{"formula": "PtCu2Au", "sg": "#65", "xc": "r2SCAN meta-GGA", "ε′(633 nm)": -11, "imaginary permittivity ε″ at 633 nm": 22}
{"formula": "Sr2Pd6Ge", "sg": "#12", "xc": "r2SCAN meta-GGA", "ε′(633 nm)": -3.8, "imaginary permittivity ε″ at 633 nm": 16}